{"compound": "Ni3S", "space_group": "Cmcm, orthorhombic", "system": "(001) biaxial strain, ε = +3%", "method": "r²SCAN", "maximum first-shell bond length around nickel [Å]": 2.221, "(001) out-of-plane strain [%]": -5.926}
{"compound": "Mg3Y6Cu2Ni", "space_group": "Cmmm, orthorhombic", "method": "r²SCAN", "maximum first-shell bond length around nickel [Å]": 2.949}